First-principles data

Formula; Symmetry; System; Theory; Remark; MLIP energy of adjacent coadsorbed N₂ fragments (MLIP-relaxed structures) [eV]
As₂OsPdZr₂; P2₁/m; (001) surface plane; PET-MAD, on structures that it relaxed and DFT didn't; on (001), nearest to As and Zr; -0.74